Relaxed structures from a DFT study of one Xe atom in amorphous TiSi2O6

They can include metastable forms, forms that only their symmetry keeps from distorting, and reference structures, such as a clean host or a free molecule. Many lattices were held, and may come from another functional. Learned potentials proposed many of the starting structures, and made any amorphous part.

A cell of the film with one added Xe (72 O, 24 Si, 12 Ti and 1 Xe atoms), relaxed in r2SCAN+rVV10:
109
Lattice="11.4199 -0.3749 0.1033 -0.3568 11.3142 0.1828 0.1033 0.1897 11.7594" pbc="T T T"
O 1.212 9.326 0.295
O 3.077 7.433 0.446
O 7.228 3.838 0.525
O 0.239 4.135 0.598
O 5.972 10.662 0.645
O 4.223 0.781 0.825
O 10.178 7.146 0.768
Si 2.699 8.959 0.787
O 9.525 9.654 0.791
O 9.225 1.067 0.962
Si 3.579 2.227 1.024
O 4.627 3.312 1.708
O 5.165 6.003 1.702
O 7.747 6.898 1.839
O 2.315 2.025 2.012
Ti 9.215 10.85 2.045
O 6.563 1.337 2.139
Ti 6.774 3.1 2.07
Si 0.587 4.703 2.073
O 2.172 5.202 2.071
Si 6.186 11.033 2.217
Ti 9.589 6.642 2.434
O 2.844 9.213 2.368
O 10.872 5.363 2.63
O 7.599 10.393 2.686
Ti 3.817 4.806 2.761
O 8.459 3.163 2.938
O 10.964 -0.235 3.03
Ti 6.621 6.382 3.073
O 0.553 3.511 3.185
O 5 10.491 3.15
Si 1.897 2.655 3.464
O 6.358 4.342 3.532
O 10.13 7.892 3.604
Si 3.581 9.892 3.641
O 3.157 3.562 3.935
O 8.386 5.836 3.957
O 4.415 5.875 4.136
O 6.369 7.817 4.156
O 2.599 10.994 4.291
Ti 8.045 4.128 4.36
O 1.592 1.576 4.617
Ti 0.12 11.34 4.609
O 3.976 8.788 4.764
Xe 7.747 0.811 5.045
Si 10.683 7.973 5.13
O 0.268 9.609 5.064
Si 5.395 8.268 5.379
O 0.176 7.095 5.525
Si 4.128 5.791 5.743
O 10.788 0.194 5.82
Ti 3.158 0.681 5.784
O 2.545 5.987 5.913
O 4.846 0.175 6.102
O 8.435 3.722 6.105
O 9.406 8.161 6.135
O 5.02 7.007 6.336
O 6.075 9.396 6.324
O 4.64 4.447 6.458
O 3.096 2.308 6.612
Si 1.394 6.876 6.587
O 2.014 8.255 7.142
O 1.98 10.872 7.092
Si 5.283 10.453 7.277
Si 10.393 0.358 7.378
Si 4.15 3.221 7.395
O 9.468 1.694 7.527
Si 8.941 3.232 7.555
O 5.433 2.313 7.775
O 0.845 6.017 7.832
Ti 9.11 8.421 7.893
Si 2.492 9.567 7.935
O 6.679 -0.061 8.058
O 0.302 1.103 8.15
O 10.027 4.31 8.07
O 4.11 9.652 8.084
O 9.406 10.248 8.055
O 10.106 7.012 8.541
O 7.464 7.883 8.489
O 7.75 3.187 8.662
Si 10.842 5.571 8.675
O 3.502 3.782 8.784
Ti 6.43 1.488 9.016
O 1.846 9.563 9.407
Si 0.248 1.424 9.728
Si 7.327 7.335 10.025
O 5.161 0.728 10.084
O 0.558 2.971 10.116
O 7.61 5.715 10.083
O 5.689 3.469 10.215
O 11.151 5.197 10.229
O 10.123 0.766 10.283
Si 4.107 3.893 10.272
O 10.845 9.018 10.436
O 1.211 0.369 10.485
Ti 7.447 3.958 10.451
O 7.619 1.702 10.642
Si 0.881 10.055 10.591
O 5.898 7.603 10.745
O 4.062 5.407 10.819
O 8.442 8.187 10.816
O 9.581 3.261 11
Si 11.167 3.783 10.989
Si 9.124 1.656 11.176
O 3.273 2.983 11.321
Si 9.796 8.548 11.589
O 3.783 10.001 11.588
Si 4.689 11.314 11.686
Ti 4.688 6.756 11.795

A cell of the film with one added Xe (72 O, 24 Si, 12 Ti and 1 Xe atoms), relaxed in r2SCAN+rVV10:
109
Lattice="11.4199 -0.3749 0.1033 -0.3568 11.3142 0.1828 0.1033 0.1897 11.7594" pbc="T T T"
Ti 4.57 6.546 0.155
O 6.196 10.832 0.494
O 7.279 3.642 0.592
O 0.242 4.21 0.596
O 4.324 0.769 0.712
O 3.212 7.529 0.746
Si 2.783 9.082 0.761
O 9.833 9.762 0.841
O 9.063 1.129 0.928
O 10.294 7.193 0.864
Si 3.615 2.164 0.997
O 4.673 3.197 1.733
O 5.238 5.844 1.725
O 2.312 1.917 1.926
O 7.812 6.842 1.877
Ti 9.262 10.966 2.003
Ti 6.796 2.933 2.145
Si 0.642 4.694 2.088
O 2.249 5.109 2.07
Si 6.313 10.956 2.121
O 2.661 9.586 2.287
O 6.494 1.185 2.388
Ti 9.655 6.635 2.498
O 11.008 5.408 2.71
O 5.153 10.066 2.749
O 7.718 10.367 2.669
Ti 3.859 4.658 2.786
O 10.825 0.1 3.087
O 8.468 2.921 3.065
O 0.576 3.434 3.127
Ti 6.677 6.262 3.07
Si 1.889 2.52 3.381
Si 3.696 10.071 3.437
O 6.411 4.222 3.56
O 9.988 7.979 3.655
O 3.585 0.16 3.853
O 3.154 3.384 3.915
O 8.499 5.67 3.893
O 4.393 5.747 4.141
O 6.258 7.682 4.133
Ti 8.106 3.981 4.405
Ti 0.082 0.286 4.596
O 1.533 1.443 4.553
O 3.894 8.961 4.61
O 0.051 9.866 5.062
Si 10.536 8.16 5.168
Si 5.249 8.314 5.25
O 0.043 7.294 5.533
Ti 3.32 0.759 5.627
Si 3.918 5.831 5.69
O 2.319 5.996 5.673
O 10.336 0.44 5.941
O 8.595 3.244 6.027
O 5.001 0.315 6.072
O 4.646 7.168 6.24
O 9.313 8.357 6.229
O 6.053 9.397 6.169
O 4.411 4.572 6.55
Si 1.306 6.945 6.483
O 3.109 2.304 6.599
Xe 7.256 5.892 6.812
O 2.081 10.858 6.803
O 2.062 8.26 7.007
Si 5.355 10.49 7.161
Si 4.087 3.256 7.434
Si 10.212 0.415 7.55
Si 8.907 3.189 7.609
O 0.809 6.078 7.743
Si 2.544 9.606 7.739
O 5.446 2.432 7.78
O 6.788 -0.05 7.924
O 9.179 1.609 7.949
O 10.062 4.256 7.999
Ti 9.11 8.464 8.03
O 4.153 9.71 7.96
O 0.216 1.231 8.122
O 9.447 10.252 8.248
O 10.042 6.963 8.544
O 7.672 3.424 8.642
Si 10.837 5.548 8.626
O 3.439 3.764 8.84
O 7.489 8.1 8.796
Ti 6.536 1.504 8.873
O 1.821 9.634 9.176
Si 0.284 1.464 9.726
O 5.281 0.753 9.967
O 0.623 2.992 10.144
O 11.205 5.194 10.167
O 5.648 3.703 10.297
Si 4.038 3.996 10.315
O 7.672 5.817 10.291
Si 7.38 7.438 10.294
O 1.268 0.362 10.365
O 10.198 0.78 10.382
O 10.877 8.978 10.406
Si 0.926 10.048 10.433
O 7.663 1.797 10.493
Ti 7.409 4.023 10.499
O 3.886 5.516 10.844
O 9.629 3.301 10.971
Si 11.21 3.812 10.98
O 5.919 7.636 10.968
Si 9.128 1.72 11.132
O 8.472 8.29 11.11
Si 5.203 0.027 11.396
O 3.278 3.016 11.351
O 3.967 9.996 11.55
Si 9.93 8.607 11.691
O 1.454 9.472 11.835

A cell of the film with one added Xe (72 O, 24 Si, 12 Ti and 1 Xe atoms), relaxed in r2SCAN+rVV10:
109
Lattice="11.4199 -0.3749 0.1033 -0.3568 11.3142 0.1828 0.1033 0.1897 11.7594" pbc="T T T"
O 1.236 9.361 0.296
O 7.429 3.72 0.509
O 3.062 7.426 0.505
O 0.28 4.119 0.585
O 6.04 10.711 0.649
O 4.219 0.74 0.829
O 10.174 7.242 0.799
Si 2.713 8.967 0.806
O 9.478 9.752 0.764
O 8.973 1.276 0.975
Si 3.477 2.147 1.012
O 4.421 3.317 1.637
O 5.16 5.936 1.695
O 7.784 6.73 1.833
O 2.22 1.873 2.004
Ti 7.462 2.868 2.047
Ti 9.156 10.992 1.971
Si 0.592 4.678 2.077
O 2.158 5.191 2.116
O 6.519 1.351 2.206
Si 6.202 11.055 2.233
O 2.824 9.251 2.382
Ti 9.619 6.666 2.45
O 10.895 5.376 2.606
Ti 3.796 4.661 2.733
O 7.64 10.488 2.745
O 10.809 -0.033 2.999
O 9.01 3.083 3.053
Ti 6.643 6.198 3.053
O 5.086 10.359 3.122
O 0.526 3.46 3.166
O 6.757 4.124 3.332
Si 1.835 2.544 3.448
O 10.124 7.969 3.601
Si 3.648 9.849 3.639
O 3.09 3.438 3.932
O 8.499 5.835 4.024
O 4.681 5.546 4.148
O 6.386 7.67 4.116
O 2.818 11.03 4.322
Ti 8.349 4.102 4.368
Ti 0.093 0.219 4.521
O 1.468 1.458 4.61
O 4.003 8.68 4.711
Xe 7.384 1.045 5.128
Si 10.68 8.056 5.12
O 0.085 9.831 5.122
Si 5.422 8.153 5.333
O 0.3 7.24 5.382
Si 4.194 5.651 5.702
O 2.601 5.942 5.721
Ti 3.135 0.523 5.838
O 10.391 0.4 5.888
O 8.621 3.709 6.132
O 4.8 0.034 6.248
O 9.43 8.102 6.179
O 5.041 6.899 6.296
O 6.077 9.294 6.293
Si 1.458 6.817 6.444
O 4.603 4.347 6.536
O 3.074 2.188 6.617
O 2.108 8.105 7.148
O 1.976 10.716 7.183
Si 5.291 10.284 7.325
Si 4.101 3.104 7.434
Si 10.167 0.377 7.492
O 0.795 5.894 7.585
Si 8.879 3.259 7.651
O 9.17 1.643 7.813
O 5.394 2.204 7.827
Ti 9.124 8.353 7.939
Si 2.531 9.407 7.982
O 0.141 1.15 8.133
O 9.333 10.202 8.117
O 10.035 4.228 8.211
O 4.149 9.469 8.156
O 6.348 11.095 8.263
O 7.475 7.836 8.527
O 7.578 3.393 8.603
Si 10.918 5.519 8.638
O 10.163 6.957 8.565
O 3.445 3.682 8.807
Ti 6.478 1.37 8.967
O 1.858 9.349 9.444
Si 0.295 1.409 9.721
O 5.23 0.699 10.098
O 0.663 2.942 10.088
O -0.027 5.561 10.059
Si 7.291 7.343 10.084
O 7.592 5.742 10.178
O 1.317 0.313 10.317
O 5.597 3.542 10.338
Si 3.987 3.857 10.313
Ti 7.339 3.979 10.422
O 10.829 9.046 10.447
O 10.238 0.755 10.485
O 7.705 1.754 10.474
Si 0.908 9.998 10.562
O 3.865 5.375 10.849
O 5.838 7.566 10.77
O 8.399 8.238 10.85
O 9.702 3.302 10.91
Si 11.292 3.782 10.942
Si 9.162 1.759 11.134
O 3.168 2.86 11.29
Si 9.765 8.614 11.602
O 3.85 9.96 11.612
Si 4.727 11.296 11.704
Ti 4.621 6.689 11.814

A cell of the film with one added Xe (72 O, 24 Si, 12 Ti and 1 Xe atoms), relaxed in r2SCAN+rVV10:
109
Lattice="11.795 0.0352 -0.0403 0.0325 11.7829 0.3446 -0.0397 0.3433 11.582" pbc="T T T"
O 5.872 0.918 0.149
Si 4.339 0.529 0.53
O 3.477 1.879 0.51
Si 5.55 5.413 0.469
Xe 8.425 8.66 0.53
O 10.824 1.625 0.66
Si 9.499 2.542 0.713
Si 7.343 0.577 0.757
Si 0.048 0.329 0.899
O 1.612 4.204 1.089
O 2.985 7.333 1.103
O 0.417 7.959 1.072
O 4.51 4.436 1.196
O 8.204 1.818 1.395
O 9.756 3.956 1.4
Ti 3.169 3.295 1.579
O 6.11 6.459 1.574
O 1.298 0.661 1.895
O 11.021 10.942 1.894
O 10.801 6.183 2.238
O 7.085 11.32 2.315
O 4.472 11.683 2.405
Si 11.736 7.463 2.498
Si 9.744 5.027 2.593
O 2.632 9.66 2.667
O 8.284 5.645 2.819
Ti 2.855 7.912 2.833
Si 6.786 6.196 3.019
O 3.324 2.697 3.227
O 10.889 8.633 3.215
Si 5.798 11.355 3.325
O 1.3 7.133 3.379
Si 11.054 10.237 3.361
Ti 2.139 11.276 3.425
O 5.844 5.134 3.799
O 10.225 4.269 3.941
O 6.862 7.575 3.88
O 4.258 7.676 3.948
O 5.953 0.762 4.065
O 5.657 9.941 4.061
O 0.623 10.618 4.176
O 9.813 10.726 4.238
O 3.059 0.222 4.382
Si 5.598 8.388 4.495
O 7.124 3.066 4.659
O 8.478 0.849 4.942
Ti 3.354 1.969 4.961
Si 5.937 4.118 5.046
Si 7.022 1.502 5.066
O 1.691 2.5 5.399
Si 10.472 4.849 5.412
O 11.345 6.251 5.443
O 4.62 3.303 5.462
Si 9.349 11.31 5.648
O 9.121 5.54 6.049
O 5.627 8.267 6.109
O 6.388 5.013 6.348
O 8.417 10.168 6.324
O 11.095 3.726 6.365
O 6.512 1.387 6.576
O 10.579 11.698 6.621
Ti 10.409 7.131 6.744
O 3.785 1.109 6.755
Ti 0.859 2.917 6.909
O 8.492 7.652 7.234
O 4.212 10.192 7.236
Ti 7.692 5.724 7.304
O 11.069 8.736 7.263
Si 5.265 9.007 7.505
Si 8.181 9.242 7.627
Si 10.994 0.357 7.772
O 0.388 1.404 7.784
O 2.002 3.989 7.808
Ti 5.461 1.768 8.028
Si 3.812 11.556 8.019
O 6.68 9.488 8.129
O 10.879 6.186 8.188
O 8.39 4.472 8.369
O 9.703 1.008 8.511
O 4.093 5.514 8.492
O 4.67 7.977 8.583
O 4.285 2.956 8.781
Si 3.248 4.176 8.822
Si 10.803 9.357 8.771
O 9.195 9.661 8.811
O 11.534 10.799 8.919
O 2.474 11.367 8.896
O 6.678 6.194 8.955
O 5.056 11.939 9.033
O 6.954 2.182 9.094
Si 5.081 6.555 9.216
Ti 8.503 1.657 9.674
O 11.2 8.272 9.886
Ti 11.005 6.41 9.96
Ti 8.026 4.944 10.122
O 2.598 4.348 10.304
O 11.697 4.749 10.482
O 9.27 6.147 10.504
Ti 2.066 11.077 10.632
O 8.989 3.216 10.722
O 4.853 6.574 10.813
O 1.96 9.278 10.786
O 1.313 6.638 10.871
O 8.217 0.5 11.05
Si 1.375 4.979 11.136
O 6.753 4.902 11.416
O 0.669 11.99 11.4
O 3.558 11.57 11.536
Si 1.677 8.007 11.723

A cell of the film with one added Xe (72 O, 24 Si, 12 Ti and 1 Xe atoms), relaxed in r2SCAN+rVV10:
109
Lattice="11.795 0.0352 -0.0403 0.0325 11.7829 0.3446 -0.0397 0.3433 11.582" pbc="T T T"
O 5.899 0.877 0.136
Si 4.359 0.527 0.527
O 3.529 1.897 0.516
Si 5.572 5.435 0.515
Si 7.365 0.503 0.741
O 10.834 1.625 0.661
Si 9.487 2.509 0.726
Si 0.043 0.316 0.893
O 0.41 7.935 1.041
O 1.617 4.206 1.064
O 2.985 7.33 1.087
O 4.523 4.476 1.254
O 8.217 1.741 1.403
O 9.715 3.925 1.419
Ti 3.178 3.313 1.574
O 6.162 6.495 1.594
O 1.302 0.636 1.883
O 11.004 10.937 1.885
O 10.831 6.136 2.221
O 7.091 11.227 2.28
O 4.487 11.672 2.398
Si 11.734 7.443 2.47
Si 9.75 5.01 2.6
O 2.658 9.653 2.651
O 8.318 5.685 2.837
Ti 2.871 7.905 2.816
Si 6.821 6.228 3.047
O 3.28 2.707 3.22
O 10.865 8.613 3.163
Si 11.047 10.212 3.342
Si 5.818 11.333 3.306
O 1.304 7.136 3.351
Ti 2.143 11.259 3.415
O 5.887 5.16 3.83
O 6.893 7.601 3.916
O 4.295 7.666 3.908
O 6.004 0.767 4.007
O 10.199 4.243 3.955
O 5.649 9.95 4.094
O 0.629 10.573 4.147
O 9.824 10.704 4.243
O 3.05 0.229 4.37
Si 5.603 8.392 4.511
O 7.137 3.071 4.674
O 8.502 0.854 4.939
Si 7.039 1.496 5.046
Ti 3.333 1.977 4.953
Si 5.944 4.117 5.058
O 1.673 2.512 5.403
O 4.615 3.3 5.427
Si 10.425 4.863 5.414
O 11.212 6.31 5.377
Si 9.376 11.317 5.647
O 9.062 5.502 6.081
O 5.597 8.262 6.125
O 11.122 3.795 6.381
O 6.355 4.978 6.399
O 8.454 10.188 6.354
O 6.493 1.355 6.543
O 10.616 11.73 6.598
O 3.765 1.117 6.749
Ti 10.32 7.16 6.734
Xe 2.152 7.498 6.656
Ti 0.869 2.949 6.919
O 8.429 7.662 7.24
O 4.192 10.199 7.243
Ti 7.661 5.701 7.345
O 10.947 8.775 7.253
Si 5.258 9.026 7.516
Si 8.168 9.264 7.647
Si 11.004 0.378 7.759
O 0.391 1.434 7.794
O 2.046 4.008 7.795
Ti 5.468 1.754 8.009
Si 3.788 11.567 8.015
O 6.666 9.556 8.105
O 10.826 6.215 8.169
O 8.369 4.458 8.419
O 9.702 1.023 8.486
O 4.131 5.534 8.536
O 4.731 8.01 8.646
O 4.326 2.973 8.762
Si 3.285 4.187 8.822
Si 10.758 9.374 8.784
O 9.147 9.648 8.877
O 11.507 10.808 8.907
O 2.449 11.376 8.89
O 6.702 6.205 9.013
O 5.03 11.943 9.031
O 6.964 2.123 9.075
Si 5.109 6.579 9.269
Ti 8.51 1.628 9.677
Ti 11.004 6.421 9.942
O 11.21 8.281 9.868
Ti 8.039 4.955 10.169
O 2.616 4.335 10.298
O 11.709 4.757 10.441
O 9.284 6.168 10.539
Ti 2.065 11.08 10.631
O 8.97 3.192 10.742
O 1.332 6.637 10.838
O 1.968 9.281 10.778
O 4.869 6.592 10.861
O 8.24 0.436 11.033
Si 1.384 4.979 11.109
O 0.658 11.979 11.391
O 6.76 4.904 11.457
O 3.552 11.587 11.533
Si 1.68 8.001 11.702

A cell of the film with one added Xe (72 O, 24 Si, 12 Ti and 1 Xe atoms), relaxed in r2SCAN+rVV10:
109
Lattice="11.795 0.0352 -0.0403 0.0325 11.7829 0.3446 -0.0397 0.3433 11.582" pbc="T T T"
O 5.923 0.858 0.198
Si 5.553 5.59 0.316
O 3.54 1.867 0.437
Si 4.36 0.497 0.513
O 10.937 1.51 0.61
Si 7.378 0.422 0.79
Si 9.591 2.374 0.784
Si 0.086 0.144 0.852
O 4.599 4.521 1.036
O 0.583 8.03 1.047
O 1.687 4.216 1.127
O 3.103 7.294 1.101
O 8.313 1.608 1.443
O 9.724 3.842 1.425
Ti 3.293 3.336 1.461
O 6.085 6.632 1.451
O 1.401 0.403 1.778
O 10.968 10.859 1.9
O 10.956 6.093 1.954
O 7.056 11.187 2.349
Si 9.764 5.117 2.43
O 8.366 5.898 2.433
Si 0.022 7.361 2.423
O 4.436 11.64 2.387
Si 6.858 6.305 2.842
O 2.801 9.523 2.802
Ti 2.928 7.772 2.868
O 3.414 2.715 3.093
O 10.867 8.485 3.088
O 1.327 7.021 3.328
Si 11.037 10.078 3.337
Si 5.742 11.287 3.324
Ti 2.181 11.15 3.436
O 6.094 5.093 3.59
Xe 11.191 1.798 3.797
O 6.886 7.594 3.843
O 10.064 4.601 3.922
O 4.306 7.494 4.013
O 5.863 0.716 4.055
O 5.546 9.881 4.055
O 0.639 10.429 4.101
O 9.811 10.45 4.3
O 2.944 0.309 4.366
O 7.244 2.963 4.492
Si 5.595 8.333 4.513
O 8.367 0.617 4.827
Ti 3.438 2.059 4.86
Si 6.124 4.1 4.862
Si 7.007 1.438 4.992
O 4.769 3.332 5.247
O 1.896 2.815 5.371
Si 10.427 5.035 5.415
O 11.296 6.43 5.494
Si 9.263 11.131 5.638
O 5.634 8.306 6.132
O 11.145 3.863 6.24
O 6.536 4.955 6.186
O 9.134 5.611 6.224
O 8.301 10.071 6.386
O 6.549 1.474 6.527
O 10.441 11.596 6.632
O 3.814 1.28 6.712
Ti 0.863 2.978 6.805
Ti 10.376 7.158 6.893
O 4.335 10.419 7.089
O 10.99 8.794 7.348
Ti 7.534 5.846 7.363
O 8.468 7.662 7.404
O 0.366 1.378 7.511
Si 5.204 9.119 7.478
Si 10.973 0.361 7.697
Si 8.11 9.239 7.758
O 1.878 3.914 7.941
Si 3.846 11.707 7.946
Ti 5.505 1.924 7.968
O 6.598 9.466 8.243
O 10.951 6.224 8.313
O 9.746 1.075 8.497
O 3.675 5.758 8.466
O 6.243 6.507 8.464
O 4.318 8.246 8.508
O 4.414 3.25 8.645
O 8.2 4.716 8.635
O 5.008 0.342 8.66
Si 3.18 4.264 8.825
Si 10.757 9.425 8.848
O 2.517 11.41 8.815
O 9.139 9.728 8.913
O 11.522 10.855 8.912
O 7.018 2.137 9.084
Si 4.765 6.787 9.051
Ti 8.502 1.507 9.705
O 11.206 8.372 9.972
Ti 11.09 6.498 10.069
O 2.63 4.305 10.363
Ti 8.325 4.83 10.397
O 11.714 4.775 10.569
Ti 2.138 11.027 10.55
O 9.397 6.226 10.691
O 4.807 6.721 10.67
O 2.132 9.226 10.707
O 9.05 3.042 10.797
O 1.384 6.637 10.882
Si 1.405 4.974 11.175
O 6.796 5.118 11.267
O 0.671 11.793 11.346
O 8.242 12.099 11.408
O 3.597 11.551 11.486
Si 1.827 8.006 11.701

A cell of the film with one added Xe (72 O, 24 Si, 12 Ti and 1 Xe atoms), relaxed in r2SCAN+rVV10:
109
Lattice="11.795 0.0352 -0.0403 0.0325 11.7829 0.3446 -0.0397 0.3433 11.582" pbc="T T T"
O 5.826 0.763 0.108
Si 2.111 7.741 0.222
Si 5.661 5.587 0.397
O 3.531 1.922 0.517
Si 4.28 0.505 0.551
Si 7.272 0.36 0.724
Si 9.413 2.32 0.901
O 10.73 1.414 0.958
O 0.66 7.675 0.991
Si 11.713 0.106 1.056
O 1.849 4.344 1.089
O 4.622 4.596 1.105
O 3.309 7.713 1.314
O 8.07 1.605 1.445
Ti 3.357 3.388 1.544
O 9.587 3.78 1.539
O 6.281 6.568 1.537
O 1.199 0.435 2.028
O 10.938 5.954 2.113
O 10.835 10.737 2.082
O 6.983 11.1 2.272
Si 0.11 7.173 2.45
O 4.392 11.615 2.396
Si 9.773 4.969 2.625
O 8.413 5.792 2.82
Si 6.882 6.258 3.014
Ti 2.928 7.848 3.08
O 11.056 8.365 3.145
O 3.524 2.736 3.17
O 2.576 9.577 3.174
O 1.43 6.839 3.333
Si 5.709 11.252 3.296
Si 10.944 9.937 3.489
O 5.99 5.092 3.698
Ti 1.941 11.192 3.716
O 5.875 0.702 3.993
O 10.204 4.317 4.039
O 6.876 7.569 3.988
O 5.536 9.866 4.074
O 4.303 7.5 4.183
O 9.599 10.144 4.346
O 0.385 10.513 4.389
O 2.924 0.317 4.496
O 7.191 2.969 4.549
Si 5.6 8.354 4.628
O 8.398 0.63 4.676
Si 7.008 1.405 4.948
Ti 3.391 2.079 4.9
Si 6.066 4.087 4.963
O 1.757 2.792 5.185
O 4.738 3.311 5.416
Si 10.457 4.916 5.509
O 11.307 6.33 5.539
Si 9.138 11.075 5.571
O 9.13 5.551 6.229
O 5.613 8.395 6.241
O 6.508 4.964 6.266
O 11.167 3.807 6.422
O 8.089 10.186 6.412
O 6.549 1.331 6.486
O 10.374 11.494 6.502
Ti 0.942 2.927 6.748
O 3.734 1.324 6.789
Ti 10.343 7.153 6.861
O 0.376 1.245 7.158
O 4.236 10.444 7.219
O 8.436 7.713 7.299
O 11 8.78 7.314
Ti 7.553 5.846 7.396
Si 10.934 0.344 7.509
Si 5.16 9.181 7.596
O 2.145 3.889 7.714
Si 8.036 9.268 7.74
Ti 5.525 1.89 7.926
Si 3.748 11.758 8.045
O 9.714 1.074 8.321
O 6.569 9.501 8.348
O 10.768 6.284 8.372
O 3.842 5.785 8.476
O 6.347 6.589 8.535
O 4.33 8.274 8.638
O 4.953 0.382 8.714
O 4.58 3.282 8.651
Si 3.323 4.284 8.74
O 8.194 4.673 8.654
Si 10.74 9.477 8.775
O 9.125 9.743 8.846
O 11.495 10.909 8.831
O 2.412 11.515 8.91
O 7.08 2.07 9.04
Si 4.863 6.83 9.141
Ti 8.556 1.465 9.657
Xe 0.269 2.546 9.909
O 11.183 8.493 9.973
Ti 10.87 6.69 10.117
O 2.677 4.317 10.241
Ti 8.287 4.748 10.419
Ti 1.96 11.114 10.639
O 0.163 5.376 10.777
O 9.252 6.211 10.776
O 4.995 6.774 10.755
O 2.087 9.353 10.825
O 9.045 2.988 10.861
O 2.244 6.772 10.893
Si 1.737 5.258 11.159
O 6.787 4.972 11.334
O 8.229 12.092 11.388
O 3.412 11.639 11.543
O 0.481 11.663 11.607

A cell of the film with one added Xe (72 O, 24 Si, 12 Ti and 1 Xe atoms), relaxed in r2SCAN+rVV10:
109
Lattice="11.7657 0.1765 -0.2044 0.1759 11.9293 0.0032 -0.2019 0.0015 11.8138" pbc="T T T"
O 9.074 7.603 0.106
O 11.739 0.506 0.396
Si 7.58 8.252 0.453
O 7.049 2.328 0.56
O 3.476 2.37 0.745
O 10.156 10.557 0.667
O 9.762 2.532 0.887
Si 4.878 7.314 1.075
O 6.506 7.31 1.206
O 4.325 8.83 1.21
O 7.602 9.671 1.217
Ti 11.562 2.09 1.279
Ti 3.059 10.101 1.359
Si 8.35 2.114 1.505
O 8.274 0.492 1.869
Ti 8.881 10.719 1.901
O 1.527 9.361 2.034
Si 2.819 2.915 2.112
O 2.549 4.528 2.054
O 4.309 6.447 2.29
O 1.412 2.203 2.374
O 3.778 11.412 2.377
O 8.126 2.927 2.891
Si 2.961 5.817 2.922
O 11.139 8.319 2.899
O 1.767 6.912 2.952
O 10.909 1.484 3.07
O 3.971 2.649 3.223
Si 1.006 8.32 3.155
O 6.437 10.834 3.647
O 9.085 9.845 3.677
O 8.825 7.256 3.834
Xe 11.256 4.861 3.915
Ti 4.626 11.188 3.937
Si 9.943 8.415 3.989
O 6.295 1.847 4.352
Si 7.824 2.329 4.358
O 3.324 5.393 4.433
Si 10.49 1.106 4.558
Si 4.72 2.167 4.563
O 1.282 8.952 4.639
O 3.954 9.664 4.562
O 8.83 1.084 4.69
O 5.937 5.651 4.898
Ti 7.352 6.829 4.912
Ti 7.466 10.135 4.893
O 11.128 11.474 4.889
O 4.107 0.718 4.979
O 6.735 8.492 5.142
O 8.089 3.511 5.443
Si 4.534 5.002 5.437
O 10.594 8.631 5.483
O 4.627 3.391 5.616
O 11.011 1.997 5.831
Ti 0.217 9.948 5.841
Ti 3.029 9.287 6.11
O 6.956 11.228 6.262
O 8.301 6.326 6.351
O 1.77 10.558 6.479
O 2.505 7.655 6.744
Ti 8.528 4.562 6.816
O 4.115 5.587 6.879
O 8.602 9.5 6.88
O 10.277 4.279 7.288
O 4.295 9.715 7.298
O 1.457 5.305 7.399
Si 2.777 6.249 7.511
Ti 10.108 8.541 7.585
Si 7.63 10.602 7.611
Ti 10.915 2.211 7.662
O 10.858 6.931 7.686
O 11.477 9.869 7.667
O 7.257 4.404 8.071
Ti 11.654 5.333 8.083
O 11.379 0.518 8.156
O 8.496 11.658 8.435
O 9.278 2.138 8.457
O 6.544 9.929 8.567
Si 4.953 9.802 8.769
O 0.308 3.015 8.963
Si 0.251 10.853 8.959
O 3.075 6.461 9.09
O 1.85 10.848 9.118
O 5.678 6.135 9.331
O 9.431 8.555 9.29
Si 8.518 1.028 9.367
Si 7.01 5.25 9.428
O 8.305 6.226 9.613
O 4.539 8.518 9.63
O 4.421 11.103 9.567
O 7.113 1.649 9.838
Si 4.394 6.938 9.886
O 0.172 5.18 10.084
Si 2.953 11.474 10.127
O 11.358 10.695 10.195
O 2.687 1.141 10.263
Si 8.515 7.68 10.289
O 4.849 2.663 10.55
Si 0.727 3.67 10.457
O 2.362 3.692 10.465
O 9.345 0.547 10.67
O 6.949 4.214 10.651
O 7.054 8.383 10.657
Si 6.426 2.697 10.864
Si 3.303 2.472 10.961
Si 10.653 11.555 11.379
O 4.225 6.679 11.473
O 2.65 10.787 11.555
O 0.145 2.988 11.772
